Q: What does PET-OMat-S (machine-learned potential) give for monoclinic PtAg2Au2 in #13 (SL with (m, n) = (2, 2))?
A: The K_0 is 132 GPa.